Crystal  Space group  System  Theory  Result
ZnHg₄Se₂Te₃  R3m, rhombohedral  [0001]–[11̄00] shear strain: +4.5%  Stillinger-Weber (force field)  strain energy 2.960 meV atom⁻¹; shearing stress (τ) 0.694 GPa
USbAsO₆  -  two-dimensional (2D) nanosheet, biaxially strained in plane by +3%  PBEsol  strain energy 9.090 meV atom⁻¹; average in-plane stress (tensile positive) 1.764 N/m
Hf₃PtSe₈ (hafnium platinum selenide)  P3̄m1, trigonal  under biaxial strain of -3% in the (0001) plane  r2SCAN+D3(BJ)  strain energy 23.23 meV atom⁻¹; mean in-plane stress σ_∥ (positive = tensile) -5.264 GPa
2H-GaCuO₂  P6₃/mmc, hexagonal  +2% axial strain in the [0001] direction  MACE-MPA-0 (machine-learned potential)  strain energy 4.782 meV atom⁻¹; uniaxial stress (tension positive) 6.669 GPa
TiP-type HfAs  P6₃/mmc, hexagonal  under biaxial strain of +1% in the (0001) plane  PET-OMat-S (machine-learned potential)  strain energy 1.932 meV atom⁻¹; mean in-plane stress σ_∥ (positive = tensile) 1.533 GPa
intermetallic TiCo₈  I4/mmm, tetragonal  -1.6% axial strain in the [001] direction  PET-OMat-S (machine-learned potential)  strain energy 1.135 meV atom⁻¹; uniaxial stress (tension positive) -2.038 GPa
FeNi6Ge  P4/mmm  +0.8% uniaxial strain along [001]  PBEsol  strain energy 0.336 meV atom⁻¹; uniaxial stress (tension positive) 1.356 GPa
Ga₃AlTe₃Se  Cm, monoclinic  under biaxial strain of +1% in the (001) plane  rev-vdW-DF2  strain energy 1.423 meV atom⁻¹; mean in-plane stress σ_∥ (positive = tensile) 0.835 GPa